- rhombohedral RbLuS2(0001) covered by orthorhombic Ti9Se2(100): r2SCAN+rVV10 with HSE06 band edges (remark: this method failed a lab check: a barrier's change between two metals on one substrate) electron injection barrier 2.97 eV, hole injection barrier 0.26 eV
- tetragonal AlInAs2(100) [zincblende (110)] covered by hexagonal Co(0001): r2SCAN+rVV10 with HSE06 band edges (remark: this method failed a lab check: a barrier's change between two metals on one substrate) electron injection barrier 0.47 eV, hole injection barrier 0.92 eV